the gas-phase dissociative ionization e⁻ + InMe3(NCMe) → InMe3⁺ + MeCN + 2 e⁻ (NCMe: acetonitrile) was studied in r²SCAN-D4//ωB97X-D3(BJ) (remark: not checked against measurements), where its minimum energy thermochemically required for the reaction at 0 K equals 8.25 eV.
Within RPBE, oxygen vacancy (V_O) in the vicinity of the Si4O5N2/Si(001) interface (4.7 Å into the amorphous Si4O5N2 from interface 1, total charge 0, reaction: among the atoms of Si-Si + a free H atom, a step that forms Si-H) (remark: one path at one site in one model; the start was held apart, and is no minimum; not checked against measurements) is found to have a reaction energy, ΔE of -2.72 eV.
The etch step (*Ge)(*GeH)2GeF + H2O(g) → (*Ge)(*GeH)GeF(OH) + *GeH2 (H2O breaking the Ge-Ge chain bond) on H-Ge(110) surface with each top Ge atom singly terminated (periodic slab with a lateral area of 1.36 nm²) was studied in HSE06-D3(BJ)//r²SCAN+rVV10 (remark: not checked against measurements), where its initial-state adsorption energy E_ad (negative for binding) equals -0.28 eV and its reaction energy from separated reactants to product equals 0.84 eV.
Sc,P-codoped polar orthorhombic Hf0.5Zr0.5O2 (Pca2₁) with 3.12% Sc and 3.12% P on the cation sites (stress-free, Hf15Zr15ScPO64 SQS supercell, one configuration) was studied in HSE06 (remark: not checked against measurements), where its ε_∞ (mean) equals 4.47.